Formula, Space group, Functional, Bulk modulus [GPa]
Rh4GeAs3, "Pm, no. 6", DFT-r2SCAN, 176
Sc3Ni2Ru intermetallic, "P4/mmm, no. 123", DFT-r2SCAN, 126
Zr4FeCo intermetallic, "I422, no. 97", DFT-r2SCAN, 110
stannite Cu2MnSnSe4, I-42m, DFT-r2SCAN, 61
CsClO3, R3m, DFT-r2SCAN, 18
double perovskite ScKRb2F6, "Fm-3m, no. 225", DFT-r2SCAN, 39
MgZnHfO4 (magnesium zinc hafnium oxide), "Imma, no. 74", DFT-r2SCAN, 156
LaVNiP2, I-4m2, DFT-r2SCAN, 107